TiNi2Si3 (space group No. 139) was studied in r²SCAN, where its enthalpy of formation equals -0.54 eV atom⁻¹.

ScPdCuAu (space group No. 119) was studied in r²SCAN, where its enthalpy of formation equals -0.62 eV atom⁻¹.

Zr4PdZn (space group No. 97) was studied in r²SCAN, where its enthalpy of formation equals -0.33 eV atom⁻¹.

Within r²SCAN, Ba3YPd2O9 (space group No. 194) is found to have an enthalpy of formation of -2.16 eV atom⁻¹.